First-principles data

## C40H24N2Ni2O10 (P-1, No. 2)
r2SCAN+rVV10 results
energy above hull: 213 meV/atom
cohesive energy: 5.51 eV/atom
density: 1.53 g/cm³

## Co5Ge7 (I4mm, No. 107)
r2SCAN results
bulk modulus: 163 GPa